Calculated properties

compound; case; method; remark; smallest bonded Al–Al distance [angstrom]; longest Al–Al bond length [angstrom]; surface–adsorbate Al–Hf bond length [angstrom]
adsorbate-free Al(111); "surface Al atom (bonded to 9 Al, and to Hf of the adsorbate; 0.1 Å below the adsorbate-free surface's top heavy atom; one of 3 alike) beside the adsorbed product of the step Hf(NMe2)4 → Hf(NMe2)3* + NMe2*, adsorbate coverage of 0.91 per nm²"; r2SCAN+rVV10; the product may have lower forms; 2.77; 2.95; 2.97